Computed values

| Compound | Space group | Theory | Formation energy [eV/atom] |
|---|---|---|---|
| tetragonal Y₃LiCu₂ | P4/mmm | PBEsol | -0.1 |
| rhombohedral CsAlC₂S₆ | R3̄ | PET-OMat-S (machine-learned potential) | -0.3 |
| rhombohedral GeSi₈C | R3m | r2SCAN | 0.2 |
| orthorhombic Ta₄WMoRu₂ | Amm2 | PET-OMAD-S (machine-learned potential) | -0.3 |